Simulation summary

SrFe2As2 (I4/mmm)
functional: r2SCAN
F_vib(50 K): 29 meV per atom
F_vib(100 K): 25 meV per atom
F_vib(200 K): 4 meV per atom
F_vib(298 K): -27 meV per atom
F_vib(600 K): -167 meV per atom
F_vib(1000 K): -411 meV per atom

BaGaAlTe4 (P4/nbm)
functional: r2SCAN+rVV10
F_vib(50 K): 22 meV per atom
F_vib(100 K): 15 meV per atom
F_vib(200 K): -13 meV per atom
F_vib(298 K): -52 meV per atom
F_vib(600 K): -215 meV per atom
F_vib(1000 K): -491 meV per atom

C2H6MnO6P2 (P-1)
functional: r2SCAN+rVV10
F_vib(50 K): 173 meV per atom
F_vib(100 K): 172 meV per atom
F_vib(200 K): 166 meV per atom
F_vib(298 K): 156 meV per atom
F_vib(600 K): 102 meV per atom
F_vib(1000 K): -11 meV per atom

Ca2OsO6 (P42/mnm)
functional: r2SCAN
F_vib(50 K): 67 meV per atom
F_vib(100 K): 65 meV per atom
F_vib(200 K): 55 meV per atom
F_vib(298 K): 38 meV per atom
F_vib(600 K): -51 meV per atom
F_vib(1000 K): -224 meV per atom

ordered Mg0.5Hg0.5S (Pna21)
functional: r2SCAN
F_vib(50 K): 35 meV per atom
F_vib(100 K): 30 meV per atom
F_vib(200 K): 9 meV per atom
F_vib(298 K): -22 meV per atom
F_vib(600 K): -159 meV per atom
F_vib(1000 K): -399 meV per atom

In2GeTe (I-42d)
functional: r2SCAN+rVV10
F_vib(50 K): 21 meV per atom
F_vib(100 K): 14 meV per atom
F_vib(200 K): -14 meV per atom
F_vib(298 K): -53 meV per atom
F_vib(600 K): -218 meV per atom
F_vib(1000 K): -497 meV per atom

LiNbO3-type MgTiO3 (R3c)
functional: r2SCAN
F_vib(50 K): 75 meV per atom
F_vib(100 K): 74 meV per atom
F_vib(200 K): 69 meV per atom
F_vib(298 K): 57 meV per atom
F_vib(600 K): -14 meV per atom
F_vib(1000 K): -162 meV per atom

KLiMn2Si4O12 (C2/m)
functional: r2SCAN+U
F_vib(50 K): 88 meV per atom
F_vib(100 K): 87 meV per atom
F_vib(200 K): 80 meV per atom
F_vib(298 K): 67 meV per atom
F_vib(600 K): -5 meV per atom
F_vib(1000 K): -153 meV per atom